[BEEF-vdW] CaCo2Si2 (I4/mmm), ε_[110] = +2%, uniaxial: volume = 15.2 Å³ per atom
[MACE-MPA-0 (machine-learned potential)] MoCo (P4/mmm): lowest optical phonon at the zone centre (negative if imaginary) = 140.1 cm⁻¹
[MACE-MPA-0 (machine-learned potential)] HgAlTeBr (P3m1) (remark: doubtful: it relaxed to a cell whose proportions differ from the given one's by over 8%): formation energy = -0.62 eV per atom
[HSE06] CsLiSe (P-6m2): calculated smallest direct gap = 2.958 eV
[HSE06+D3] Br3F (Cmc21), 2 GPa: longest distance from F to its first shell of neighbours = 1.865 Å, change in volume = -18.56 %
[PBEsol] MgZn4O5 (I-4m2): volume = 11.8 Å³ per atom
[HSE06+D3] TiS3 (P21/m): mean distance from Ti to its 8 nearest neighbours = 2.498 Å
[PET-OMat-S (machine-learned potential)] Sn2SiGe2 (R3m), 6 GPa (remark: without LO-TO splitting): highest zone-center phonon frequency = 388 cm⁻¹
[vdW-DF3-opt2] BaO3 (Aea2): hole mass (harmonic mean over directions) = 2.338 m_e
[r2SCAN0+SOC] In3Al2Sb2As3 (R3m), -2% uniaxial strain along [1-100]: calculated smallest direct gap = 0.843 eV, energy relative to the unstrained cell = 3.228 meV/atom, uniaxial stress, positive in tension = -1.810 GPa
[PET-MAD-S 1.6 (machine-learned potential)] ZrMoGe2Sb2 (P4mm): shear modulus (Hill average) = 74.35 GPa, Young's modulus (Hill average) = 180.5 GPa, elastic constant C11 = 159.8 GPa, elastic constant C12 = 84.94 GPa, elastic constant C13 = 57.47 GPa, elastic constant C33 = 231.6 GPa
[vdW-DF-C09] Mg2STe (I-42d), 2 GPa: calculated band gap = 2.68 eV